DFT results

D019 Ir3W, lutetium incorporated on the tungsten sublattice (LuW), substitution level 1/6 by optB86b-vdW (remark: doubtful: it includes the strain energy of another functional's geometry) → substitution energy -1.18 eV
WSnS4 (P-3m1), Se substituting for S (site 3 of 4), 1 in 24 by PBEsol (remark: doubtful: it includes the strain energy of another functional's geometry) → substitution energy 0.36 eV
Ir3Zn7 (P-1), mercury incorporated on the zinc sublattice (HgZn) (site 4 of 4), substitution level 1/21 by SCAN+rVV10 (remark: doubtful: it includes the strain energy of another functional's geometry) → substitution energy 1.11 eV
AsGa, sodium incorporated on the gallium sublattice (NaGa), substitution level 1/16 by r2SCAN → substitution energy 2.41 eV
CuRu3Ti4 (Pmmm), hafnium incorporated on the titanium sublattice (HfTi) (next to 4 Cu and 4 Ru), substitution level 1/16 by PBEsol → substitution energy 0.14 eV
Na2ZnSn2S6 (Fdd2), Li substituting for Na, 1 in 8 by HSE06 → substitution energy 0.12 eV
Ag3NO3Se (R3c), gold incorporated on the silver sublattice (AuAg), substitution level 1/12 by r2SCAN → substitution energy 0.39 eV
Sc2Y (P-3m1), hafnium incorporated on the yttrium sublattice (HfY), substitution level 1/9 by WC (remark: doubtful: it includes the strain energy of another functional's geometry) → substitution energy 0.17 eV
CaSe2Y (P4/mmm), lead incorporated on the calcium sublattice (PbCa), substitution level 1/8 by PBEsol → substitution energy 3.67 eV
Al8AsSb7 (P3m1), phosphorus incorporated on the antimony sublattice (PSb) (site 2 of 7), substitution level 1/21 by PBEsol → substitution energy -0.68 eV
Cr3Ni5 (Cmmm), cobalt incorporated on the nickel sublattice (CoNi) (site 1 of 3), substitution level 1/20 by PBEsol (remark: doubtful) → substitution energy 0.03 eV
Co3Si5V (I-4m2), platinum incorporated on the cobalt sublattice (Pt_Co) (next to 8 Si), substitution level 1/12 by r2SCAN → substitution energy -0.53 eV
TiSe2O6 (R3), V substituting for Ti, 1 in 4 by HSE06+D3(BJ) (remark: doubtful: it includes the strain energy of another functional's geometry) → substitution energy 2.35 eV
ordered chalcopyrite P2SnZn, rhodium incorporated on the zinc sublattice (RhZn), substitution level 1/10 by PBEsol → substitution energy 0.87 eV
Ge6Si5C (Pmm2), In substituting for Si (site 2 of 5), 1 in 20 by SevenNet-l3i5 (machine-learned potential) → substitution energy -0.11 eV
InN4ScY2 (Pmm2), phosphorus incorporated on the nitrogen sublattice (PN) (next to 3 In, 2 Sc and 1 Y), substitution level 1/16 by LDA (remark: doubtful: it includes the strain energy of another functional's geometry) → substitution energy 2.24 eV